{"formula": "Pb1 S3 Zr1", "sg": "Pnma", "xc": "r2SCAN, of the electrons alone, at long wavelengths", "Δn": 0.256, "real part of the refractive index": 2.906}